Calculated properties

[PBEsol] α-cristobalite SiO2(101) with 4.9 single silanols per nm², band of the Hf-O stretch of OH bonded to Hf (one mode per cell) at the reacting site after the step O-Hf(C5H5)(NMe2)(OH)* + H2O → O-Hf(C5H5)(OH)2* + HNMe2 (earlier: HfCp(NMe2)3 binds at O-H and loses NMe2 as HNMe2, then H2O replaces the grafted group's NMe2 with OH, releasing HNMe2), 1.6 nm² cell (remark: not checked against measurements; the product may have lower forms; less sure, as it couples to atoms that were held): infrared intensity (per cell, field normal to the surface) = 3.1 km/mol
[r²SCAN+rVV10] (100) HfF4 surface, ligand transfer F* + TiCl4 → Cl* + TiFCl3, which hands Cl to a top Hf atom (originally bonded to 6 F; already with 2 Cl in place of as many F), lateral cell area of 1.52 nm² (remark: other bonds change too): zero-point correction to the reaction energy (from the separated reactants to the separated products) = 0.00 eV
[HISS] Al on Ga's site with added F near the interface of amorphous HfO2 on amorphous InGaZnO4, 2.9 Å into the amorphous InGaZnO4 from interface 1 (remark: one site in one model; shallow levels aren't counted; its depth differs with its charge): stable charge with the Fermi level at the VBM of amorphous InGaZnO4 = 1 e, stable charge with the Fermi level at the CBM of amorphous InGaZnO4 = -1 e
[r²SCAN+rVV10] bulk ZrF4 (space group C2/c), etch reaction ZrF4(s) + N2H4(g) → ZrF4(N2H4)(g): overall reaction energy per atom removed = 1.48 eV
[LAK with a full core hole on r²SCAN geometries] amorphous In2O3, O atom (neighbours In at 2.03 Å (which has 5 O), In at 2.06 Å (6 O), In at 2.12 Å (6 O)), defect-free, quenched sample 6, 1 eV broadening, energy scale calibrated to ZnO's measured peak (remark: not checked against measurements; a learned potential made the glass): peak cross-section of the O K-edge absorption (1st of 4 peaks) = 0.71 Mb, peak cross-section of the O K-edge absorption (2nd of 4 peaks) = 0.80 Mb, peak cross-section of the O K-edge absorption (3rd of 4 peaks) = 0.63 Mb, peak cross-section of the O K-edge absorption (4th of 4 peaks) = 0.54 Mb
[harmonic transition-state theory on r²SCAN+rVV10//rev-vdW-DF2] the reaction Co(CH2CHCH2)(CO)3* → Co(CH2CHCH2)(CO)2* + CO* on Si-terminated CoSi2(111) precovered with 6.1 Co per nm², 1.49 nm² cell (remark: the same calculation in rev-vdW-DF2 missed its lab check on clean surfaces' barriers; the barrier may be far too high, as the path may not begin at the reactant's lowest pose; may include the slab's own magnetism; may be too fast, as any rise to the separated fragments isn't counted): log10 of the reaction probability per collision from the gas (300 °C) = 0.0
[RPBE on rescaled rev-vdW-DF2 geometries] substitutional Sc at the Mo site 1.5 Å below the Si-terminated Mo3Si(110) surface (remark: the same calculation in rev-vdW-DF2 missed its lab check on pure metals): substitution energy (Sc taken from solid Sc, Mo returned to solid Mo) = 0.10 eV, segregation energy (from the like site 4.1 Å deep, negative if this site is favored) = -0.01 eV
[PBEsol] adsorbate-free Mo(110), band of the up-and-down vibration of H bonded to three Mo (mixed with the in-plane vibration of H bonded to three Mo; the lower in wavenumber of 2 such; one mode per cell) at the reacting site before the step SiH2* → SiH* + H* (earlier: SiH4 dissociates at its bond to H, then the fragment gives H to the face), lateral cell size 1.1 nm² (remark: not checked against measurements): infrared intensity (per cell, field normal to the surface) = 0.0 km/mol
[r²SCAN+rVV10] adsorbate-free Rh(111), band of the antisymmetric Ti-Cl stretch of Cl bonded to Rh and Ti (one mode per cell) at the reacting site after the step TiCl3* → TiCl2* + Cl* (earlier: TiCl4 dissociates at its bond to Cl), lateral cell size 1.0 nm² (remark: the product may have lower forms): mean length of the stretching bonds = 2.321 Å, Cartesian force constant between the bond's two atoms (along the bond) = 7.7 eV/Å²
[rev-vdW-DF2] SiH3Cl* → SiH3* + Cl* on Ni/Si-terminated NiSi(111) with 1.3 iPr-amd per nm², 1.54 nm² cell, iPr-amd: N,N'-diisopropylacetamidinate (remark: this method missed its lab check on clean surfaces' barriers; only an estimate, as no saddle converged): reverse activation barrier from the separately adsorbed products = 1.30 eV, energy of the transition state relative to the gas-phase reactant = -0.28 eV
[harmonic transition-state theory on RPBE//rev-vdW-DF2] the reaction Co(acac)3* → Co(CH3C(O)CHC(CH2)O)(acac)2* + H* on Co/Si-terminated CoSi(100) precovered with 1.9 N(CH3)2 per nm², 1.56 nm² cell, acac: acetylacetonate (remark: may be too fast, as any rise to the separated fragments isn't counted; the reactant is unbound in this method, so this means little): log10 of the forward rate constant in s⁻¹ (200 °C) = 10.7, log10 of the forward rate constant in s⁻¹ (300 °C) = 11.1, log10 of the forward rate constant in s⁻¹ (400 °C) = 11.5
[HSE06] wurtzite AlN (space group P63mc), Hf on Al's site, charge 0, spin 1/2, about Cs symmetry, nucleus: N with 3 Al at 1.87 to 1.90 Å and 1 Hf at 2.10 Å, 2.1 Å from the atom with the most spin (remark: rough, as it's sensitive to the k-mesh): principal ¹⁴N hyperfine value (smallest in size) = 3.09 MHz, principal ¹⁴N hyperfine value (middle in size) = 3.32 MHz, principal ¹⁴N hyperfine value (largest in size) = 7.18 MHz, core-polarization part of the isotropic ¹⁴N hyperfine coupling = -0.69 MHz